According to r2SCAN+rVV10, Rb3AuHCl in #11 has an electrons per atom (filled shells, Cl 3p) of 5.8 and a band centre from the valence band top (filled shells, Cl 3p) of -2.68 eV.
At the DFT (r2SCAN) level, YTa2Co9 in #166 shows a states at the Fermi level per eV per atom of its element (Y 4d) of 0.54, a states at the Fermi level per eV per atom of its element (Ta 5d) of 0.93 and a states at the Fermi level per eV per atom of its element (Co 3d) of 1.07.
According to DFT (r2SCAN), Ta4GaC2S in #187 has a width of hyperbolic range of 0.12 eV and a mean interband ε2 from 800 to 2500 nm of 48.
At the r2SCAN+rVV10 level, Rb4InNp3S8 in R-3m shows a nearest neighbours (In–S) of 2.73 Å, a nearest neighbours (Np–S) of 2.81 Å and a nearest neighbours (Rb–S) of 3.30 Å.